DFT results

Task: estimate the PET-OMAD-S (machine-learned potential) result for B2NP (R3m).
Answer: formation energy per atom -0.38 eV atom⁻¹

Q: What does PBE give for TiGe2O6 (C2)?
A: The V/N is 16.1 Å³ per atom.